cobalt metal (Co) (space group Fm-3m, cubic), kink in a step parallel to the [011] direction on the (100) facet, derived from the unreconstructed high-index (11 -2 1) face with one kink every 7.3 Å and 9.0 Å wide terraces; DFT-PBEsol; E_kink(unrelaxed) − E_kink(relaxed): 18 meV; number of extra broken bonds per kink relative to the straight step (2.94 Å cutoff): 1